Calculated properties

formula & symmetry & system & functional & remark & result \\
\hline
HfTe2 & P-3m1, no. 164 & - & MS2 & - & DOS near EF (about ±0.2 eV) 0.285 states/eV per atom; average Fermi velocity 5.182 10⁵ m/s \\
ordered Hf0.5Ti0.5Si2 & Amm2, no. 38 & -0.75% uniaxial deformation along [100] & revPBE & - & DOS near EF (about ±0.2 eV) 0.245 states/eV per atom; E(ε) − E(0) 0.687 meV/atom; axial stress under uniaxial loading (tensile positive) -1.755 GPa \\
KBiTi2Se6 & P4/mmm & on the lattice of KBiHf2Se6 & DFT (PBEsol) & doubtful & DOS near EF (about ±0.2 eV) 0.354 states/eV per atom \\
InS & P6_3mc, no. 186 & - & DFT (PBE) & doubtful & DOS near EF (about ±0.2 eV) 0.506 states/eV per atom; average Fermi velocity 5.217 10⁵ m/s \\
hcp Cu & P6_3/mmc, no. 194 & - & DFT (PBE) & - & DOS near EF (about ±0.2 eV) 0.330 states/eV per atom; average Fermi velocity 9.741 10⁵ m/s \\
ZrHfSiGe & Pm, no. 6 & +2% (001) biaxial strain & DFT-LDA & - & DOS near EF (about ±0.2 eV) 0.308 states/eV per atom \\
InGe & I-4m2 & - & DFT (PBE) & - & DOS near EF (about ±0.2 eV) 0.485 states/eV per atom \\
RuCuNi & I4mm & - & LAK & - & DOS near EF (about ±0.2 eV) 1.132 states/eV per atom; average Fermi velocity 3.017 10⁵ m/s \\